r2SCAN meta-GGA predicts that Dion–Jacobson CsBa2Nb3O10 has an electrons per atom (filled shells, Cs 5p) of 6.0, a band centre from the valence band top (filled shells, Cs 5p) of -6.48 eV, an electrons per atom (filled shells, Ba 5p) of 5.9, a band centre from the valence band top (filled shells, Ba 5p) of -10.16 eV, an electrons per atom (filled shells, Nb 4d) of 2.6 and a band centre from the valence band top (filled shells, Nb 4d) of -3.41 eV. r2SCAN+U predicts that Cs2Cr(SO4)2·6H2O in #14 has an electrons per atom (filled shells, S 3p) of 1.2, a band centre from the valence band top (filled shells, S 3p) of -8.65 eV, an electrons per atom (filled shells, O 2p) of 4.9 and a band centre from the valence band top (filled shells, O 2p) of -6.00 eV. r2SCAN meta-GGA predicts that Al2SnO5 in Cmcm has an electrons per atom (filled shells, O 2p) of 5.1 and a band centre from the valence band top (filled shells, O 2p) of -2.23 eV. r2SCAN meta-GGA predicts that Na2Zn(PO4)(OH) in #14 has an electrons per atom (filled shells, O 2p) of 5.2 and a band centre from the valence band top (filled shells, O 2p) of -2.45 eV. r2SCAN+rVV10 predicts that Sb2I2F11 in #5 has an electrons per atom (filled shells, F 2p) of 5.6 and a band centre from the Fermi level (filled shells, F 2p) of -4.09 eV. r2SCAN meta-GGA gives AgBiCdF6 in #174 an electrons per atom (filled shells, Cd 4d) of 10, a band centre from the valence band top (filled shells, Cd 4d) of -6.38 eV, an electrons per atom (filled shells, F 2p) of 5.7 and a band centre from the valence band top (filled shells, F 2p) of -3.46 eV. r2SCAN meta-GGA predicts that Hf3GeC in #63 has an electrons per atom (filled shells, Hf 5d) of 3.0, a band centre from the Fermi level (filled shells, Hf 5d) of -2.45 eV, an electrons per atom (filled shells, Ge 4s) of 1.3, a band centre from the Fermi level (filled shells, Ge 4s) of -9.15 eV, an electrons per atom (filled shells, Ge 4p) of 3.1 and a band centre from the Fermi level (filled shells, Ge 4p) of -3.01 eV. r2SCAN+rVV10 predicts that InOF in #59 has an electrons per atom (filled shells, F 2p) of 5.5 and a band centre from the valence band top (filled shells, F 2p) of -3.64 eV. r2SCAN meta-GGA gives LaZn2GaGe in #129 an electrons per atom (filled shells, La 5d) of 2.4, a band centre from the Fermi level (filled shells, La 5d) of -2.92 eV, an electrons per atom (filled shells, La 4f) of 0.2, a band centre from the Fermi level (filled shells, La 4f) of -1.81 eV, an electrons per atom (filled shells, Zn 3d) of 9.9 and a band centre from the Fermi level (filled shells, Zn 3d) of -8.03 eV. r2SCAN meta-GGA predicts that SrYNi2P2 in #164 has an electrons per atom (filled shells, Y 4d) of 2.1, an electrons per atom (filled shells, Ni 3d) of 9.0, a band centre from the Fermi level (filled shells, Ni 3d) of -1.81 eV, an electrons per atom (filled shells, P 3p) of 4.2 and a band centre from the Fermi level (filled shells, P 3p) of -3.57 eV. r2SCAN+rVV10 predicts that C4H8CdCl2N8 in #14 has an electrons per atom (filled shells, H 1s) of 0.5, a band centre from the valence band top (filled shells, H 1s) of -7.54 eV, an electrons per atom (filled shells, Cl 3p) of 5.7 and a band centre from the valence band top (filled shells, Cl 3p) of -1.45 eV. r2SCAN+rVV10 predicts that K4La3CeS8 in #166 has an electrons per atom (filled shells, K 3p) of 6.0, a band centre from the valence band top (filled shells, K 3p) of -14.38 eV, an electrons per atom (filled shells, La 5d) of 1.7, an electrons per atom (filled shells, La 4f) of 0.2, a band centre from the valence band top (filled shells, La 4f) of -2.47 eV and an electrons per atom (filled shells, Ce 5d) of 1.7. r2SCAN meta-GGA predicts that Ba6CuAu3 in P21/m has an electrons per atom (filled shells, Ba 5p) of 6.0, a band centre from the Fermi level (filled shells, Ba 5p) of -14.55 eV, an electrons per atom (filled shells, Cu 3d) of 9.9, a band centre from the Fermi level (filled shells, Cu 3d) of -2.71 eV, an electrons per atom (filled shells, Au 5d) of 9.8 and a band centre from the Fermi level (filled shells, Au 5d) of -4.78 eV. r2SCAN meta-GGA gives NiPt6Cu2 in #69 an electrons per atom (filled shells, Ni 3d) of 8.6, a band centre from the Fermi level (filled shells, Ni 3d) of -2.28 eV, an electrons per atom (filled shells, Pt 5d) of 9.0, a band centre from the Fermi level (filled shells, Pt 5d) of -3.27 eV, an electrons per atom (filled shells, Cu 3d) of 9.7 and a band centre from the Fermi level (filled shells, Cu 3d) of -2.46 eV. r2SCAN+rVV10 predicts that LaHBrF in #166 has an electrons per atom (filled shells, Br 4p) of 5.3, a band centre from the valence band top (filled shells, Br 4p) of -1.21 eV, an electrons per atom (filled shells, F 2p) of 5.5 and a band centre from the valence band top (filled shells, F 2p) of -4.55 eV. r2SCAN+rVV10 predicts that C18H8Cl2F3N5O2 in #2 has an electrons per atom (filled shells, C 2p) of 2.6, a band centre from the valence band top (filled shells, C 2p) of -5.08 eV, an electrons per atom (filled shells, H 1s) of 0.7, a band centre from the valence band top (filled shells, H 1s) of -5.97 eV, an electrons per atom (filled shells, O 2p) of 4.4 and a band centre from the valence band top (filled shells, O 2p) of -3.39 eV.